- stack of SiO2 on Si(001) under 1.5% biaxial tension, interface number 2: r2SCAN meta-GGA (remark: one small model of the interface; the same calculation in HSE06 missed its lab check) hole barrier from Si into amorphous SiO2 (VBM of Si minus VBM of amorphous SiO2) 3.68 eV, CBO, CBM of a-SiO2 minus CBM of Si 2.18 eV
- a stack of amorphous Al2O3 on amorphous SiO2, interface 1: r2SCAN meta-GGA (remark: one small model of the interface; the same calculation in HSE06 missed its lab check) valence band maximum of amorphous Al2O3 relative to that of amorphous SiO2 0.52 eV, conduction band minimum of amorphous SiO2 relative to the conduction band minimum of amorphous Al2O3 1.47 eV
- stack of HfO2/SiO2 on Si(001) (model 2), interface 3, the second interface of SiO2 with HfO2: HISS (remark: one small model of the interface; the same calculation in HSE06 missed its lab check) valence band maximum of amorphous SiO2 relative to that of amorphous HfO2 -0.97 eV, conduction band minimum of amorphous HfO2 relative to the conduction band minimum of amorphous SiO2 -1.22 eV